the gas-phase dissociative electron attachment e⁻ + AlH2(NEt2) → AlH(NEt2)⁻ + H was studied in B2GP-PLYP-D3(BJ)//ωB97X-D3(BJ) (remark: not checked against measurements), where its thermochemical threshold energy at 0 K equals 2.59 eV.

CH3C overlayer on CoSi2(110) with both Co and Si exposed (1.21 nm² cell) was studied in rev-vdW-DF2 (remark: the surface itself rearranges), where its work function (8.2 per nm²) equals 3.87 eV, its mean Bader charge per adsorbate (8.2 per nm²) equals -1.57 e, its work function (9.9 per nm²) equals 3.72 eV and its mean Bader charge per adsorbate (9.9 per nm²) equals -1.62 e.

Within LAK on r2SCAN geometries, an O atom (bonded to 1 In, 1 Ga and 2 Zn at 1.82 to 2.53 Å) in non-crystalline In–Ga–Zn oxide with [In]:[Ga]:[Zn] = 1:1:4 (defect-free, quenched sample 4) (remark: such values missed their lab check; a learned potential made the glass) is found to have a quadrupole coupling C_Q of ¹⁷O of -3.32 MHz.

Within r2SCAN+rVV10, an isolated slab of 2 cation layers cleaved from bulk rutile GeO2 (P42/mnm) along the (110) plane (bare) (remark: the same calculation in HSE06 missed its lab check; the k-mesh can miss a band edge) is found to have an ionisation energy (from the bulk band edge, mean of both faces) of 8.27 eV.

Within optB88-vdW//r2SCAN+rVV10, the reaction O-[C3H9Si]* + Hf(OtBu)4 → O-Hf(OtBu)3* + [C3H9Si]OtBu (Hf(OtBu)4 = tetrakis(tert-butoxo)hafnium) at a full inhibitor layer of (dimethylamino)trimethylsilane (bound by SiMe3(NMe2) + H* → SiC3H9* + C2H7N; 2.5 per nm²) on amorphous HfO2 with 6.7 OH per nm² (1.19 nm² cell) (remark: not checked against measurements; one patch of a glass that a learned potential made) is found to have a transition-state energy (relative to the separated reactants) of 0.65 eV, a reaction energy (from the separated reactants to the adsorbed products) of -0.87 eV and a reaction energy (from the separated reactants to the separated products) of -0.59 eV.

Within r2SCAN, a Ga atom (bonded to 5 O; 3.81 Å from the defect) at an O vacancy holding one H (charge +1; as H on metal; the missing O was bonded to 1 In and 2 Ga; nearest metals Ga at 1.8 Å, In at 2.0 Å, Ga at 2.7 Å, Ga at 3.0 Å and In at 3.2 Å) in amorphous ternary oxide containing indium and gallium in a mole ratio of 1 to 1 (remark: not checked against measurements; a learned potential made the glass; without the cell's charged background, about 0.2 eV higher per unit of positive charge; with the core hole its sign may differ) is found to have an initial-state Ga 1s binding-energy shift (relative to its element's mean in the defect-free film) of -0.09 eV and an initial-state Ga 1s binding-energy shift (relative to the same atom without the defect) of -0.01 eV.

The C-N interstitial pair in Cu (copper) (space group Fm-3m) (108-site supercell) was studied in r2SCAN (remark: not checked against measurements), where its binding energy (of the most stable configuration found, positive if they attract) equals 0.141 eV.

Within r2SCAN with semicore states, an O atom (bonded to 3 In and 1 Ga at 1.87 to 2.49 Å) in amorphous In-Ga-Zn oxide (In:Ga:Zn = 10:1:1) (defect-free, quenched sample 4) (remark: such values missed their lab check; a learned potential made the glass) is found to have a quadrupole coupling C_Q of ¹⁷O of 2.95 MHz.

Within optB88-vdW//rev-vdW-DF2, the elementary step MoO2* → MoO* + O* on Si-terminated MoSi2(112) (tetragonal phase) at an initial O* coverage of 12.1 nm⁻² (1.24 nm² cell) (remark: this method puts whole depositions too far uphill; the surface itself rearranges; the layer rearranges into a higher form than its reference, and a lower one may exist; an adsorbed atom has sunk below the surface; the layer has a lower arrangement that the search missed; may include a further rebuilding of the surface; the products may have a lower form, or attract) is found to have a reaction energy (each species adsorbed separately) of 0.45 eV.

polar orthorhombic (Pca21) HfO2 with Al on 6.25% of the cation sites and compensating vacancies on 1.56% of the O sites (stress-free, one quasi-random Hf30Al2O63 cell) was studied in PBEsol, where its mean static permittivity (at fixed strain) equals 24.4, its static permittivity along the long axis a (at fixed strain) equals 20.5, its static permittivity along b (at fixed strain) equals 24.9 and its static permittivity along the polar axis c (at fixed strain) equals 27.8.

Within scalar-relativistic ωB97M-V, an isolated pair of neutral Ni and Au atoms (lowest electronic state found, relative to the separate atoms) (remark: not checked against measurements) is found to have an interaction energy (0.35 Å apart) of 7799.2 eV, an interaction energy (0.4 Å apart) of 5296.1 eV, an interaction energy (0.45 Å apart) of 3726.0 eV, an interaction energy (0.5 Å apart) of 2684.8 eV, an interaction energy (0.6 Å apart) of 1422.9 eV and an interaction energy (0.7 Å apart) of 776.9 eV.

Within PBEsol, randomly placed Au atoms on Al sites in AuAl2 (space group Fm-3m) (5.8 per 100 lattice sites, or 9% of the Al sites) is found to have a typical distance from Au to the nearest Au of 2.78 Å, a typical distance from Au to the nearest Al of 2.57 Å and a typical distance from Al to the nearest Al of 2.95 Å.